Calculated properties

cesium niobate (CsNbO<sub>3</sub>) in P2<sub>1</sub>/c, No. 14 was studied in r2SCAN, where its per-atom electron population of the occupied Cs(5p) states equals 5.9, its VBM-referenced center of mass of the occupied Cs 5p partial DOS equals -6.52 eV, its per-atom electron population of the occupied Nb(4d) states equals 2.6, its VBM-referenced center of mass of the occupied Nb 4d partial DOS equals -2.98 eV, its per-atom electron population of the occupied O(2p) states equals 4.9 and its VBM-referenced center of mass of the occupied O 2p partial DOS equals -1.70 eV.